* clean Cu(111) surface, reaction Ru(tmm)(CO)3 → Ru(tmm)(CO)2* + CO* (Ru(tmm)(CO)3 = tricarbonyl(trimethylenemethane)ruthenium) at a full inhibitor layer of 1,2,4-triazole (bound by triazole → C2H2N3* + ½ H2; 5.4 per nm²), 1.48 nm² cell, gas at 10 Pa: transition-state theory on rev-vdW-DF2//r2SCAN+rVV10 (remark: not checked against measurements; a spectator ligand has slipped on or left its metal; the inhibitors move aside, over an unknown barrier; with estimated vibrations) lg(k/s⁻¹) for the reaction starting from the adsorbed state, 250 °C -9.4